zinc tin nitride (ZnSnN₂) in P-6m2 | rev-vdW-DF2 | D(E) averaged from about 0.2 eV below to about 0.2 eV above EF 0.222 states/eV per atom
tantalum niobium carbide (Ta₂Nb₄C₃) in P-3m1, ε_[1-100] = -0.75%, uniaxial | DFT (PBEsol) (remark: doubtful) | D(E) averaged from about 0.2 eV below to about 0.2 eV above EF 0.341 states/eV per atom
monoclinic CoGe in C2/m, ε_biax = +4.5% in the (001) plane, all other strains zero | DFT (PBEsol) | D(E) averaged from about 0.2 eV below to about 0.2 eV above EF 0.715 states/eV per atom
rutile NbO₂, at p = 2 GPa | revPBE | D(E) averaged from about 0.2 eV below to about 0.2 eV above EF 0.521 states/eV per atom
TaMoCN in P3m1 | DFT (r2SCAN) | D(E) averaged from about 0.2 eV below to about 0.2 eV above EF 0.252 states/eV per atom
strontium iron vanadium oxide (Sr₂FeVO₆) in P4/mmm, at p = 16 GPa | PBE+U | D(E) averaged from about 0.2 eV below to about 0.2 eV above EF 0.141 states/eV per atom | spin polarisation of the electronic states near the Fermi level 99.50 % | largest local spin magnetic moment μ_spin 3.896 Bohr magnetons
intermetallic Co₂CuAl₂ in R-3m | DFT (PBEsol) | D(E) averaged from about 0.2 eV below to about 0.2 eV above EF 1.126 states/eV per atom | spin polarisation of the electronic states near the Fermi level -53.04 % | largest local spin magnetic moment μ_spin 1.098 Bohr magnetons
Cs2NaMnF6 in Fm-3m | DFT (PBEsol) | D(E) averaged from about 0.2 eV below to about 0.2 eV above EF 0.493 states/eV per atom | spin polarisation of the electronic states near the Fermi level 100 % | largest local spin magnetic moment μ_spin 3.638 Bohr magnetons
Ta4HfC5 in C2/m | DFT (PBEsol) | D(E) averaged from about 0.2 eV below to about 0.2 eV above EF 0.271 states/eV per atom
Mo₄STe₇, free-standing 2D crystal | PW91 | D(E) averaged from about 0.2 eV below to about 0.2 eV above EF 0.292 states/eV per atom
intermetallic SrPb in Cmcm, uniaxial ε_[100] = +2%, ε⊥ = 0 | PBE+D3 | D(E) averaged from about 0.2 eV below to about 0.2 eV above EF 0.439 states/eV per atom | average band velocity magnitude at EF 4.431 10⁵ m/s | total energy per atom referenced to zero strain 2.410 meV per atom | axial stress under uniaxial loading (tensile positive) 1.088 GPa
AgCu2Al in F-43m | RPBE | D(E) averaged from about 0.2 eV below to about 0.2 eV above EF 0.264 states/eV per atom | average band velocity magnitude at EF 12.41 10⁵ m/s
tin phosphide (Sn₄P₃) in R-3m | DFT-LDA (remark: doubtful) | D(E) averaged from about 0.2 eV below to about 0.2 eV above EF 0.324 states/eV per atom
intermetallic CoAl₂ in Cmcm | DFT (PBEsol) | D(E) averaged from about 0.2 eV below to about 0.2 eV above EF 0.481 states/eV per atom | Voigt–Reuss–Hill shear modulus 60.56 GPa | polycrystalline Young's modulus (Hill) 159.9 GPa | isotropically averaged Drude plasma energy 4.287 eV | direction-averaged resistivity scaling figure of merit (ρ0λ) 12.77 10⁻¹⁶ Ω m² | VRH Poisson's ratio 0.320
VSnS4 in Cmmm, at 3 GPa | DFT (PBEsol) | D(E) averaged from about 0.2 eV below to about 0.2 eV above EF 0.365 states/eV per atom | spin polarisation of the electronic states near the Fermi level 60.94 % | largest local spin magnetic moment μ_spin 1.073 Bohr magnetons
tungsten nitride (WN) in P6₃mc | optB88-vdW | D(E) averaged from about 0.2 eV below to about 0.2 eV above EF 0.668 states/eV per atom | average band velocity magnitude at EF 3.997 10⁵ m/s
A15 Nb₃Au | optB88-vdW | D(E) averaged from about 0.2 eV below to about 0.2 eV above EF 1.404 states/eV per atom
RhCo2Ag in P3m1 | DFT (r2SCAN) | D(E) averaged from about 0.2 eV below to about 0.2 eV above EF 0.713 states/eV per atom | average band velocity magnitude at EF 4.005 10⁵ m/s | spin polarisation of the electronic states near the Fermi level -50.94 % | largest local spin magnetic moment μ_spin 2.046 Bohr magnetons
Rh | revPBE | D(E) averaged from about 0.2 eV below to about 0.2 eV above EF 1.400 states/eV per atom | average band velocity magnitude at EF 5.748 10⁵ m/s | Voigt–Reuss–Hill shear modulus 146.9 GPa | polycrystalline Young's modulus (Hill) 367.0 GPa | elastic constant C11 391.5 GPa | elastic constant C12 169.9 GPa; vs experimental value: shear modulus = 147 GPa (fcc, 298 K, annealed), Young's modulus = 379 GPa (fcc), C11 = 413 GPa (fcc, 300 K), C12 = 194 GPa (fcc, 300 K)
CdSiCO in P3m1 | DFT (PBEsol) | D(E) averaged from about 0.2 eV below to about 0.2 eV above EF 0.625 states/eV per atom | average band velocity magnitude at EF 3.081 10⁵ m/s
MnFeNi2 in Pmmm | DFT (PBEsol) (remark: not the ground state) | D(E) averaged from about 0.2 eV below to about 0.2 eV above EF 1.259 states/eV per atom | average band velocity magnitude at EF 2.236 10⁵ m/s | spin polarisation of the electronic states near the Fermi level 39.14 % | largest local spin magnetic moment μ_spin 2.280 Bohr magnetons
molybdenum rhenium phosphide (MoReP₂) in P-3m1 | SCAN | D(E) averaged from about 0.2 eV below to about 0.2 eV above EF 0.416 states/eV per atom
AuSbPBr in P3m1, on the lattice of AuSbPCl | PBE+D3(BJ) | D(E) averaged from about 0.2 eV below to about 0.2 eV above EF 0.371 states/eV per atom
Ca2Zr2Se3Te3 in Amm2, on the lattice of Pb2Zr2Se3Te3 | rev-vdW-DF2 | D(E) averaged from about 0.2 eV below to about 0.2 eV above EF 0.236 states/eV per atom